First-principles data

amorphous In-Ga-O with In:Ga = 2:1, In atom (bonded to 6 O; 3.48 Å from the defect) at an O vacancy holding one H (charge -1; as H on metal; the missing O was bonded to 2 In and 2 Ga; nearest metals In at 1.9 Å, Ga at 1.9 Å, Ga at 2.1 Å, In at 2.6 Å and Ga at 3.5 Å)
functional: HSE06 on r2SCAN geometries
remark: such values missed their lab check, which had only other elements; a learned potential made the glass; metals trap two of the electrons, and in HSE06 such forms are almost never as stable as charge +1
¹¹⁵In NQCC (C_Q): -262 MHz

amorphous In-Zn oxide (In:Zn = 2:1), In atom (bonded to 6 O; 3.80 Å from the defect) at an O vacancy holding one H (charge -1; as H on metal; the missing O was bonded to 2 In and 1 Zn; nearest metals In at 1.4 Å, In at 2.0 Å, Zn at 3.1 Å, Zn at 3.2 Å and In at 3.7 Å)
functional: DFT-r2SCAN
remark: such values missed their lab check, which had only other elements; a learned potential made the glass; metals trap two of the electrons, and in HSE06 such forms are almost never as stable as charge +1; includes a lasting rearrangement of the glass
¹¹⁵In NQCC (C_Q): 210 MHz
EFG tensor asymmetry: 0.77

amorphous In-Zn oxide (In:Zn = 5:1), In atom (bonded to 6 O; 3.89 Å from the defect) at an O vacancy holding two H (charge 0; as two H on metals; the missing O was bonded to 2 In and 1 Zn; nearest metals Zn at 2.0 Å, In at 2.2 Å, In at 2.5 Å, Zn at 2.7 Å and In at 3.5 Å)
functional: HSE06 on r2SCAN geometries
remark: such values missed their lab check, which had only other elements; a learned potential made the glass; includes a lasting rearrangement of the glass
¹¹⁵In NQCC (C_Q): -203 MHz